Simulation summary

rhombohedral TiBaO₃ [#160], substitutional Ir on the Ba site (IrBa) by r²SCAN (remark: this charge state isn't settled) -> QTAIM charge of the Ir atom with the defect in the +7 charge state 2.18 e